When trigonal TiCr₃Fe₄S₈ [P3̄m1, No. 164] is calculated with LDA (remark: not the ground state; doubtful: it includes the strain energy of another functional's geometry), the excess enthalpy over a mechanical mixture of P3̄m1 TiFeS₂ and P3̄m1 CrFeS₂ is 1.917 meV per atom.